DFT (PBEsol) run on cubic diamond (carbon), -1.5% uniaxial strain along [110] finished: energy difference ΔE with respect to the unstrained lattice = 5.611 meV/atom, σ (uniaxial, tension positive) = -18.31 GPa
PET-OMat-S (machine-learned potential) run on PtSi4C4Sn (P3m1) finished: bulk elastic modulus = 158 GPa
DFT (PBEsol) run on Na2SnF6 (sodium hexafluorostannate(IV)) (P-31m, #162) finished: c33 = 67.90 GPa, c44 = 31.98 GPa, Poisson's ratio (Hill) = 0.274, speed of sound (longitudinal, polycrystalline) = 4.410 km/s, polycrystalline transverse sound velocity = 2.459 km/s, Debye temperature ΘD from the average sound velocity = 339.8 K
DFT (PBEsol) run on WTiRu2C4 (Pmm2, #25) finished: V/N = 9.8 Å3/atom
r2SCAN+SOC run on Ta4Nb4NiPd3 (I4mm, #107), at 6 GPa finished: theoretical Eg = 0.00 eV
DFT (PBEsol) run on Mg4SiGeO8 (F-43m, #216) finished: V/N = 9.8 Å3/atom
DFT (PBEsol) run on IrAuCu2 (R3m) finished: bulk elastic modulus = 215 GPa
TPSS run on Li3SO4F (P-43m, #215) finished: E_form = -2.01 eV atom⁻¹
hybrid DFT (HSE06) run on Lu2NiZn (Amm2, #38) finished: E_form = -0.36 eV atom⁻¹
PET-OMAD-S (machine-learned potential) run on YRuZn (P-6m2, #187) finished: c44 = 39.43 GPa, Poisson's ratio (Hill) = 0.349, speed of sound (longitudinal, polycrystalline) = 4.461 km/s, polycrystalline transverse sound velocity = 2.147 km/s, Debye temperature ΘD from the average sound velocity = 270.9 K
hybrid DFT (HSE06) run on InAlP2 (P3m1, #156), +1.5% biaxial strain in the (0001) plane finished: theoretical minimum vertical band gap = 2.275 eV; vs expt.: Al0.5In0.5P (alloy, F-43m): smallest direct gap 2.61 eV (film, 6e+17 carriers per cm³, p-type cladding layer in laser structure, photoreflectance)
DFT (PBEsol) run on IrAgCu2 (P2/m, #10) finished: DOS near EF (about ±0.2 eV) = 0.702 states/eV per atom, average Fermi velocity = 3.899 10⁵ m/s, isotropic shear modulus μ (Hill approximation) = 65.64 GPa, E_Hill = 177.3 GPa, unscreened plasma energy averaged over polarisation directions = 5.882 eV, directionally averaged resistivity–mean free path product = 8.402 10⁻¹⁶ Ω m²
DFT (r2SCAN) run on RbCsI2Se6 (Pm, #6) finished: theoretical Eg = 0.26 eV
DFT (PBEsol) run on BaSr2Ca3Si2Cl4 (C2, #5) (remark: doubtful: it relaxed to a cell whose proportions differ from the given one's by over 8%) finished: V/N = 28.5 Å3/atom
DFT (LDA) run on Hf3Zr2SSe9 (P3m1, #156) finished: E_form = -1.37 eV atom⁻¹
PET-MAD-S 1.6 (machine-learned potential) run on TaNb3Mo2C3 (P3m1, #156) finished: isotropic shear modulus μ (Hill approximation) = 82.61 GPa, E_Hill = 221.6 GPa, c11 = 384.5 GPa, c12 = 147.7 GPa, c13 = 158.3 GPa, c33 = 391.4 GPa